Simulation summary

r2SCAN+rVV10 gives Nb_3 on hydroxylated monoclinic HfO$_{2}$($\bar{1}$11), terminal OH density 2.3 nm⁻², bridging OH density 2.3 nm⁻² (most stable horizontal arrangement) (remark: may include a change of the surface itself) a shortest Nb-Nb distance within the cluster of 2.32 Å, a shortest distance to a surface O atom of 2.11 Å, a net Bader charge on the cluster of 0.97 e, a net Hirshfeld spin moment on the cluster of 0.9 μB and an adhesion energy against the free cluster frozen in this shape (positive if bound) of 5.36 eV.